Simulation summary

1. tetragonal HfO8SiTiZr (I-4m2), +1% biaxial strain parallel to (110): MACE-MPA-0 (machine-learned potential) strain energy per atom 2.039 meV atom⁻¹, mean biaxial stress (tension positive) 2.736 GPa
2. SrSnO3 (Imma), +0.75% biaxial strain in the (001) plane: DFT-PBE strain energy per atom 1.112 meV atom⁻¹, mean biaxial stress (tension positive) 1.871 GPa
3. willemite-II silicon nitride, uniaxially strained by -0.75% along [111]: PET-OMat-S+D3(BJ) (machine-learned potential) strain energy per atom 0.874 meV atom⁻¹, uniaxial tensile stress (negative in compression) -3.886 GPa
4. WMoTe4, sheet, +6% uniaxial strain along a shortest lattice vector: DFT-PBE (remark: doubtful) strain energy per atom 27.01 meV atom⁻¹
5. rhombohedral ordered Sc0.5In0.5N (R-3m), -1.2% biaxial strain parallel to (0001): DFT (LDA) strain energy per atom 4.998 meV atom⁻¹, mean biaxial stress (tension positive) -5.801 GPa
6. ScAlO3 (R3c), -1.6% biaxial strain in the (0001) plane: PET-MAD-S 1.6 (machine-learned potential) strain energy per atom 8.112 meV atom⁻¹, mean biaxial stress (tension positive) -8.376 GPa
7. cubic ordered Ti0.5Hf0.5O2 (F-43m), +0.5% biaxial strain parallel to (001): PET-MAD-S 1.6 (machine-learned potential) strain energy per atom 0.177 meV atom⁻¹, mean biaxial stress (tension positive) 0.212 GPa
8. trigonal HfS4Sn (P-3m1), uniaxially strained by +1.6% along [11-20]: PET-OMAD-S+D3(BJ) (machine-learned potential) strain energy per atom 2.017 meV atom⁻¹, uniaxial tensile stress (negative in compression) 1.928 GPa
9. monoclinic ordered NbAs0.25P0.75 (C2), [001], [010] shear strain component = +4.5%: SevenNet-0 (machine-learned potential) strain energy per atom 6.161 meV atom⁻¹, τ 2.638 GPa
10. CsHSO4 (P21/c), -0.5% biaxial strain in the (100) plane: DFT-PBE strain energy per atom 0.170 meV atom⁻¹, mean biaxial stress (tension positive) -0.087 GPa
11. monoclinic O9Pb3Sn2Ti (Pm), biaxially strained by +1.6% in the (001) plane, cell otherwise fixed: DFT-PBEsol strain energy per atom 5.195 meV atom⁻¹, mean biaxial stress (tension positive) 4.146 GPa
12. fluorite-type strontium fluoride, +2% biaxial strain parallel to (110): PET-OMat-S (machine-learned potential) strain energy per atom 4.699 meV atom⁻¹, mean biaxial stress (tension positive) 2.192 GPa